Simulation summary

## MgSn3Zn2O6 (magnesium tin zinc oxide) (space group P4mm), in the unit cell of CdSn3Zn2O6
rev-vdW-DF2 results
calculated E_gap: 0.00 eV

## Sr3GeSe4 (space group Pm-3m)
PBE0 results
calculated E_gap: 2.25 eV

## Pb5Sn5S6Te4 (space group Cm), +2.4% (100) biaxial strain
r2SCAN+rVV10 results
calculated E_gap: 0.18 eV

## 211 MAX phase Zr2CAl, in the unit cell of Zr2CSn
DFT-PBE results
calculated E_gap: 0.00 eV

## InAlO3 (indium aluminum oxide) (space group R-3c)
HSE06@PBE results
calculated E_gap: 3.47 eV

## B20 CoSi, 8 GPa
DFT-PBE results
calculated E_gap: 0.00 eV

## SnZnSeTe (space group Pm), under biaxial strain of -3% in the (001) plane, other dimensions fixed
RPBE results
calculated E_gap: 0.00 eV

## B2NP (space group P-6m2), 2 GPa
PBE+D3 results
calculated E_gap: 0.39 eV